DFT results

compound	space group	system	theory	heat of mixing [meV/atom]	enthalpic interaction parameter [eV per shared site]	theoretical density [g/cm^3]	V/V_Vegard − 1 [%]
InAs₁₋ₓSbₓ (x = 0.889)	F-43m	random substitutional alloy	r2SCAN+rVV10	6.0	0.122	5.67	0.0
Pt(Se₁₋ₓSₓ)₂ (x = 0.257)	P-3m1	random substitutional alloy	r2SCAN+rVV10	5.9	0.046	8.79	1.0
Cu2ZrIn0.5Al0.5	Fm-3m	random alloy	r²SCAN	1.5	0.024	7.69	0.1
ScₓLa₁₋ₓPd₃ (x = 0.25)	Pm-3m	random substitutional alloy	r²SCAN	7.9	0.169	10.13	0.1